First-principles data

- Mg2NbN3 [P21/c, No. 14]: r²SCAN density 4.83 g/cm³, energy above competing phases 12 meV/atom, cohesive energy 5.27 eV/atom
- V3CP [Cmcm, No. 63]: r²SCAN density 5.81 g/cm³, energy above competing phases 11 meV/atom, cohesive energy 5.80 eV/atom, states at Fermi level 0.69 per eV per atom
- ordered Hf0.5Zr0.5Ir [Amm2, No. 38]: r²SCAN density 15.11 g/cm³, energy above competing phases 68 meV/atom, cohesive energy 7.54 eV/atom, states at Fermi level 0.57 per eV per atom
- La2MgMnO6 [R-3, No. 148]: r²SCAN density 6.46 g/cm³, energy above competing phases -74 meV/atom, cohesive energy 6.18 eV/atom
- Sr3Cu4Sb4 [C2/m, No. 12]: r²SCAN density 6.15 g/cm³, energy above competing phases 37 meV/atom, cohesive energy 3.47 eV/atom, states at Fermi level 0.15 per eV per atom
- TbFe6Al6 [Immm, No. 71]: r²SCAN density 5.90 g/cm³, energy above competing phases 2 meV/atom, states at Fermi level 0.45 per eV per atom
- AgHg2GaS4 [I-42m]: r²SCAN+rVV10 density 6.29 g/cm³, energy above competing phases 24 meV/atom, cohesive energy 2.91 eV/atom
- YHfSn [I4/mmm]: r²SCAN density 8.25 g/cm³, energy above competing phases 47 meV/atom, cohesive energy 5.18 eV/atom, states at Fermi level 0.58 per eV per atom